Calculated properties

- MgCN2 [R-3m, #166], under biaxial strain of +2.25% in the (0001) plane, other dimensions fixed: hybrid DFT (HSE06) average distance from each atom to its closest neighbor 1.477 Å, distance from nitrogen to the closest atom in its first coordination shell 1.224 Å, maximum distance from N to its first-shell neighbors 1.224 Å